Task: estimate the r2SCAN+rVV10 result for monoclinic MoTi$_2$SeTe$_5$ (Cm).
Answer: average distance from the Ti site to its 6 nearest neighbors 2.743 Å

Task: estimate the LDA result for orthorhombic Pb$_2$SrTe$_2$Se (Immm).
Answer: CBM effective mass 0.18 mₑ

Task: estimate the PBEsol result for ZrRuSi (Pnma).
Answer: E$_f$ -0.96 eV atom⁻¹

Q: What does SevenNet-l3i5 (machine-learned potential) give for SrNi2P2 (I4/mmm) (+2.4% biaxial strain in the (110) plane, other dimensions held)?
A: The E$_{strain}$ is 7.346 meV per atom and the mean biaxial stress (tension positive) is 2.745 GPa.

Q: What does r²SCAN give for cubic RuTa$_7$ (Im-3m)?
A: The bulk modulus B$_0$ is 215 GPa.

Task: estimate the PBEsol result for tetragonal AlAgGeS$_4$ (I-4) (+2% uniaxial strain along [001]).
Answer: CBM effective mass 0.34 mₑ

Task: estimate the HSE06 result for trigonal Al$_2$CrTa$_3$C$_2$ (P3m1) (+1% biaxial strain in the (0001) plane).
Answer: cell volume per atom 13.6 A^3/atom

Q: What does r²SCAN give for wolframite-type GaTaO4 (P2/c) (remark: doubtful)?
A: The reciprocal of the direction-averaged inverse hole effective mass is 2.117 mₑ.

Task: estimate the PET-OMAD-S (machine-learned potential) result for tetragonal NbTiS (P4/nmm) (remark: doubtful: it includes the strain energy of another functional's geometry).
Answer: E$_f$ -1.00 eV atom⁻¹

Task: estimate the HSE06+BSE result for TaInP2O8 (C2/m).
Answer: reflectance at 589 nm 10.60 % and index of refraction at 589 nm 1.965

Task: estimate the PBEsol result for monoclinic Ta$_5$Sc (C2/m).
Answer: bulk modulus B$_0$ 158 GPa

Q: What does HISS give for orthorhombic Al$_6$ZnMgEu$_2$ (C222) (+1.5% biaxial strain in the (100) plane)?
A: The magnetic moment per atom is 1.41 μB/atom.